Calculated properties

Crystal & Symmetry & System & experimental value & Functional & Remark & Electron effective mass [electron masses] \\
\hline
As₃Ga₄P & P3m1, no. 156 & under an applied pressure of 3 GPa & GaP0.25As0.75 (alloy, F-43m): electron mass = 0.15 m_e (5.7e+18 carriers per cm³, 300 K, n-type, reflectivity and Faraday rotation) & PW91 & - & 0.06 \\
GaInSe₂ & P3̄m1, no. 164 & -1.2% isotropic strain within the (0001) plane & - & PBE+D3(BJ) & - & 0.10 \\
CSi₇ & I4̄2m, no. 121 & - & - & GFN1-xTB (tight binding) & - & 0.34 \\
GePt₂SiTi₂ & R3m, no. 160 & +2% isotropic strain within the (112̄0) plane & - & optB88-vdW & doubtful & 0.53 \\